Q: What does r²SCAN+rVV10 give for PdTe2 [Cmce]?
A: The palladium electric field gradient (Vzz) is 2.20 ×10²¹ V/m², the ηQ(Pd) is 0.72, the Pd NQCC (absolute value) is 35.1 MHz, the highest zero-field quadrupole resonance frequency of the Pd nuclei is 9.73 MHz, the tellurium electric field gradient (Vzz) is -11.4 ×10²¹ V/m² and the ηQ(Te) is 0.96.

Task: estimate the DFT-r2SCAN result for Mg₃NiPt₂ [Cmmm].
Answer: imaginary dielectric function ε2 (interband only) at 0.5 eV 22, imaginary dielectric function ε2 (interband only) at 0.75 eV 26, imaginary dielectric function ε2 (interband only) at 1 eV 26, imaginary dielectric function ε2 (interband only) at 1.25 eV 24, imaginary dielectric function ε2 (interband only) at 1.5 eV 23 and imaginary dielectric function ε2 (interband only) at 2 eV 17

Task: estimate the DFT-r2SCAN result for RaCa₂MgSi₂O₈ [P3̄].
Answer: electron effective mass 0.40 mₑ

Q: What does DFT-r2SCAN give for NaV₂SbO₈ [C2/m]?
A: The E_form is -2.22 eV/atom.

Q: What does r²SCAN shifted to the HSE06 gap with spin–orbit coupling give for BiIBr4 [C2/c]?
A: The long-wavelength index of refraction is 2.29, the ε_inf is 5.26, the n(589 nm) is 2.55, the long-wavelength Δn is 0.486, the birefringence Δn at 589 nm is 0.583 and the absorption threshold for vertical transitions at α = 1 μm⁻¹ is 2.35 eV.

Task: estimate the r²SCAN+U result for V₃Si₂O₈ [Pc].
Answer: elastic stiffness C11 344 GPa, elastic stiffness C12 123 GPa, elastic stiffness C13 125 GPa, elastic stiffness C22 341 GPa, elastic stiffness C23 99.1 GPa and elastic stiffness C33 303 GPa

Task: estimate the r²SCAN+U result for GeV2O6 [P-1].
Answer: hole effective mass at 34° from the normal to the bc plane 1.6 mₑ, effective mass of holes at 21° to the b-axis 3.4 mₑ and hole band mass in a direction inclined at 42° to [001] 18 mₑ

Task: estimate the DFT-r2SCAN result for MnInTiSe₃ [P2₁/m].
Answer: spacing between the uppermost valence band and the next one of like spin 0.36 eV